{"compound": "Ru(0001), with a quarter layer of O in hcp hollows (2×2)", "system": "Cl atom (bonded to Si) of intact adsorbed SiMe2Cl2, coverage 0.99 per nm²", "method": "r2SCAN ΔSCF on r2SCAN+rVV10 geometries", "remark": "not checked against measurements; at best metastable, as a reacted form is lower", "initial-state part of the Cl 2p3/2 shift (relative to Cl bonded to Si in gaseous SiMe2Cl2, after adding the adsorbate-free surface's work function) [eV]": 0.82}
{"compound": "clean RuAl(110) surface", "system": "Cl atom (in Cl2Sn; bonded to Sn) of reacted SnCl4 (split into Cl2Sn (on Ru) and 2 × Cl (on Al and Ru)), at a coverage of 1.00/nm²", "method": "r2SCAN ΔSCF on r2SCAN+rVV10 geometries", "remark": "not checked against measurements; other products may be lower", "initial-state contribution to the Cl 2p3/2 core-level shift relative to Cl bonded to Sn in gas-phase SnCl₄, with the work function of the adsorbate-free surface added [eV]": -1.17}
{"compound": "bare Si(100), with buckled dimers (p(2×2))", "system": "Cl atom (bonded to Ta; Cl-Ta 2.30 Å) of intact adsorbed TaCl5, coverage 0.85 per nm²", "method": "r2SCAN ΔSCF on r2SCAN+rVV10 geometries", "remark": "not checked against measurements; partly dissociated, with a bond stretched by over 18%; at best metastable, as a reacted form is lower", "initial-state part of the Cl 2p3/2 shift (relative to Cl bonded to Ta in gaseous TaCl5, 2.27 Å from its heavy neighbour) [eV]": -0.05}
{"compound": "TiN(111), with a full layer of O in the places of the next N, and H on one O in three", "system": "Cl atom (bonded to Mo; one of 2 alike) of intact adsorbed MoOCl4, coverage 1.08 per nm²", "method": "r2SCAN ΔSCF on r2SCAN+rVV10 geometries", "remark": "not checked against measurements; an idealized termination; a bond of the surface opens", "initial-state contribution to the Cl 2p3/2 core-level shift relative to Cl bonded to Mo in gas-phase MoOCl₄, with the work function of the adsorbate-free surface added [eV]": -2.78}
{"compound": "adsorbate-free Rh(111)", "system": "Cl atom (bonded to Mo) of intact adsorbed MoO2Cl2, at a coverage of 1.01/nm²", "method": "r2SCAN ΔSCF on r2SCAN+rVV10 geometries", "remark": "not checked against measurements; at best metastable, as a reacted form is lower", "initial-state contribution to the Cl 2p3/2 core-level shift relative to Cl bonded to Mo in gas-phase MoO₂Cl₂, with the work function of the adsorbate-free surface added [eV]": -1.42}
{"compound": "hydroxylated (-111) surface of monoclinic HfO₂ with 2.3 terminal and 2.3 bridging OH groups per nm²", "system": "Cl atom (bonded to Cl, and to Hf of the surface) of intact adsorbed Cl2, at a coverage of 0.76/nm²", "method": "r2SCAN ΔSCF on r2SCAN+rVV10 geometries", "remark": "not checked against measurements", "initial-state Cl 2p3/2 CLS vs Cl bonded to Cl in Cl₂(g) [eV]": -0.13}
{"compound": "adsorbate-free Cu(111)", "system": "Cl atom (bonded to Mo) of intact adsorbed MoCl5, at a coverage of 1.14/nm²", "method": "r2SCAN ΔSCF on r2SCAN+rVV10 geometries", "remark": "not checked against measurements", "initial-state contribution to the Cl 2p3/2 core-level shift relative to Cl bonded to H in gas-phase HCl, with the work function of the adsorbate-free surface added [eV]": -1.40}